HSEsol gives MoAl (P4/mmm) a calculated bandgap energy of 0.00 eV.
HSE gives VMoPt4 (Pmmm) a calculated bandgap energy of 0.00 eV.